{"compound": "wurtzite AlN", "space_group": "P6_3mc, hexagonal", "system": "interstitial N adjacent to interstitial N (N(i)–N(i)), charge -2, Cs symmetry, local vibrational mode: the highest of 2", "method": "r²SCAN", "share of the mode's kinetic energy on the defect's N with the shorter distance to its nearest N": 0.62, "fraction of the mode's kinetic energy on one N atom 1.52 Å from the defect N atom": 0.24, "squared amplitude of the normalised mass-weighted eigenvector on one Al atom at a distance of 1.77 Å from the defect N": 0.10, "angle of the motion from the c axis for the defect's N with the shorter distance to its nearest N [°]": 81}
{"compound": "4H-SiC", "space_group": "P6_3mc, hexagonal", "system": "O replacing C adjacent to antisite C on the Si sublattice (O(C)–C(Si)), 4H polytype, charge +1, Cs symmetry, local vibrational mode: the highest of 3, mostly of atoms other than the defect's C and O, in a phonon gap", "method": "r²SCAN", "E_kin(atom)/E_kin(mode) for C at 1.58 Å from the defect's C (higher ratio of 2 such atoms)": 0.45, "fractional contribution of a nearby carbon atom to the kinetic energy of the mode (greater of 2 such contributions)": 0.08, "fractional contribution to the mode kinetic energy from a Si atom in the neighbourhood of the defect": 0.08, "squared amplitude of the normalized mass-weighted eigenvector on a nearby C atom (smaller value of 2 such atoms)": 0.03, "fractional contribution of the defect's carbon atom to the kinetic energy of the mode": 0.03, "modal kinetic energy fraction (one C at 1.57 Å from the defect C)": 0.03}
{"compound": "wurtzite ZnO", "space_group": "P63mc", "system": "Ag on Zn's site next to N on O's site, charge -1, C3v symmetry, local vibrational mode: the only one, 2-fold degenerate", "method": "r²SCAN", "fractional contribution of the defect's nitrogen atom to the kinetic energy of the mode": 0.83, "largest single-atom fractional contribution to the mode kinetic energy among the 3 Zn neighbors 1.91 Å away from the N of the defect": 0.03, "squared amplitude of the normalized mass-weighted eigenvector on a Zn atom 1.91 Å from the defect N, 2nd largest of 3 such values": 0.03, "3rd largest fractional contribution to the mode kinetic energy among the 3 Zn neighbors 1.91 Å away from the N of the defect": 0.03}